DFT results

Within PBE+D3(BJ), 1T-HfS2 (biaxially strained by +0.5% in the (0001) plane) is found to have a lattice parameter along the a axis of 3.623 angstrom, a c-axis lattice parameter of 5.735 angstrom, a crystallographic density Dx of 6.179 g/cm3, an average nearest-neighbour interatomic distance of 2.545 angstrom, a shortest bond length from Hf to its first coordination sphere of 2.545 angstrom and a longest Hf bond length in the first coordination shell of 2.545 angstrom. Experimentally, unstrained HfS2 (P-3m1) has a density of 6.03 g/cm³. Experimentally, unstrained HfS2 (hexagonal, P-3m1) has a = 3.64 Å.
Within GGA-PBE, hexagonal FeTe (space group P63/mmc) is found to have a crystallographic density Dx of 8.201 g/cm3, an average nearest-neighbour interatomic distance of 2.612 angstrom, a lattice parameter along the a axis of 4.115 angstrom, a c-axis lattice parameter of 5.065 angstrom and a ⟨d⟩ from the Te site to its 6 NNs of 2.692 angstrom. When FeTe (P63/mmc) is measured, a = 3.808, c = 5.662 Å (NiAs type). When FeTe (tetragonal, P4/nmm) is measured, the density is 6.8 g/cm³ (298 K).
Within HSE06@PBE, tetragonal K2CaZnF6 (space group P4/mmm) is found to have a calculated minimum direct band gap of 8.009 eV.
orthorhombic Ag5VO4 (space group Pmn2_1) was studied in PBE+U, where its lattice parameter along the a axis equals 7.893 angstrom, its b-axis lattice constant equals 6.170 angstrom and its c-axis lattice parameter equals 6.637 angstrom.
tetragonal Nb4TiN5 (space group I4/mmm) was studied in MACE-MPA-0 (machine-learned potential), where its wavenumber of the lowest-lying optical phonon at the Brillouin zone centre (negative if imaginary) equals 46.13 cm⁻¹.
tetragonal CdZn4Se5 (space group I-4m2) was studied in PW91 (remark: doubtful: it includes the strain energy of another functional's geometry), where its formation enthalpy equals -0.69 eV per atom.
GeSb2S4 (space group R3m) (at 1.5 GPa) was studied in r2SCAN+rVV10, where its wavenumber of the lowest-lying optical phonon at the Brillouin zone centre (negative if imaginary) equals 47.81 cm⁻¹.
Within SCAN, orthorhombic CoB (space group Pnma) (pressure: 10 GPa) (remark: doubtful) is found to have a near-Fermi-level density of states (DOS, window half-width ≈ 0.2 eV) of 0.147 states/eV per atom.
Nb3V3Sn2 (space group R32) was studied in rSCAN (remark: doubtful: it includes the strain energy of another functional's geometry), where its formation enthalpy equals -0.12 eV per atom.
Within GGA-PBEsol, triclinic ScInSiGeO7 (space group P1) (biaxially strained by -2.4% in the (001) plane) is found to have a longest In bond length in the first coordination shell of 2.272 angstrom and an εzz (z normal to the (001) plane) of 2.403 %.
orthorhombic NbWV2O8 (space group Cmm2) (magnetic ordering: ferromagnetic) was studied in GGA-PBEsol, where its formation enthalpy equals -2.44 eV per atom.
Within GGA-PBE, NiPdSi2 (space group Pmn21) is found to have a V/N of 13.7 Å³ per atom.